DFT results

Calculations on Al₂Si₄O₁₀(O₂) [P1̄, #2] with DD-RSH-CAM yield a computed excess of the least direct gap over the band gap by DD-RSH-CAM of 0.00 eV.